Calculated properties

Q: What does r²SCAN+rVV10 give for one adsorbed Ta atom on a (111)-oriented Ir substrate compressed by 3% along both in-plane directions?
A: The adatom–Ir bond length (shortest) at the lowest-barrier diffusion transition state is 2.33 Å, the height above the topmost atom of the clean surface at the saddle point of the lowest-barrier hop is 1.90 Å, the net Bader charge at the saddle point of the lowest-energy hopping path is 1.22 e and the magnitude of the adatom's Hirshfeld spin moment at the transition state of the lowest-barrier hop is 0.00 Bohr magnetons.